Calculated properties

## amorphous Al2O3 surface with OH at an areal density of 7.2 nm⁻², surface O atom (bonded to 2 Al; accepting an H bond from N; 2.3 Å below the adsorbate-free surface's top heavy atom) beside reacted Hf(NEtMe)4 (turned into C12H33HfN4 (with H from the slab, on O)), 0.45 nm⁻² coverage
HSE06 ΔSCF on r2SCAN+rVV10 geometries results
remark: its lab check passed, but had no case like this; one small patch, and a learned potential made the glass; the surface is metastable, as it has a lower form; other products may be lower
O 1s binding energy (referenced to the vacuum level of the adsorbate-free surface, calibrated to one measured line): 535.26 eV
O 1s binding energy shift relative to the substrate peak: -0.73 eV

## dehydrated amorphous SiO2 with strained, exposed Si sites and 1.4 free OH/nm², O atom (bonded to P, and to Si of the surface) of intact adsorbed BuPO3H2, 0.69 nm⁻² coverage
r2SCAN ΔSCF on r2SCAN+rVV10 geometries results
remark: its lab check passed, but had no case like this; one small patch, and a learned potential made the glass; the surface is metastable, as it has a lower form; at best metastable, as a reacted form is lower
O 1s binding energy (referenced to the vacuum level of the adsorbate-free surface, calibrated to one measured line): 539.08 eV
O 1s binding energy shift relative to the substrate peak: 0.91 eV
ΔBE_initial(O 1s) vs. substrate peak: 0.95 eV
relaxation contribution to the O 1s chemical shift with respect to the substrate peak: -0.04 eV

## Ru(0001) with 1 ML of H in fcc sites, O atom (bonded to O, and to 2 Ru of the surface) of intact adsorbed O2, 0.99 nm⁻² coverage
PBEsol ΔSCF on r2SCAN+rVV10 geometries results
remark: at best metastable, as a reacted form is lower; a bond of the surface opens
O 1s core-level binding energy (CLBE, Fermi-level reference, aligned to one measured peak): 531.63 eV

## hydroxylated monoclinic HfO2(-111), with 2.3 terminal OH and 2.3 bridging OH per nm², surface O atom (bonded to 2 Hf, and to C of the adsorbate; 0.4 Å below the adsorbate-free surface's top heavy atom) beside reacted CF2 (split into CHF (with H from the slab, on O) and F (on Hf)), coverage 0.76 per nm²
PBEsol ΔSCF on r2SCAN+rVV10 geometries results
remark: its lab check passed, but had no case like this; other products may be lower; less sure, as electrons probably drifted into a level that the hole pulls down
O 1s binding energy (referenced to the vacuum level of the adsorbate-free surface, calibrated to one measured line): 538.84 eV
O 1s binding energy shift relative to the substrate peak: 3.50 eV

## gaseous dichlorodioxotungsten (WO2Cl2), O atom (bonded to W; one of 2 alike), in the isolated-molecule limit
HSE06 ΔSCF on r2SCAN+rVV10 geometries results
remark: its lab check passed, but lacked some of these elements
O 1s core-electron binding energy (CEBE) relative to vacuum after calibration to a single measured line: 538.16 eV
O 1s binding energy shift relative to O bonded to 2 H in gas-phase H2O: -1.74 eV

## pristine am-InGaZnO4 surface, surface O atom (bonded to Ga, and to C of the adsorbate; 0.2 Å above the adsorbate-free surface's top heavy atom) beside intact adsorbed CO, 0.86 nm⁻² coverage
HSE06 ΔSCF on r2SCAN+rVV10 geometries results
remark: its lab check passed, but had no case like this; one small patch, and a learned potential made the glass; a bond of the surface opens
O 1s binding energy (referenced to the vacuum level of the adsorbate-free surface, calibrated to one measured line): 537.12 eV
O 1s binding energy shift relative to the substrate peak: 1.07 eV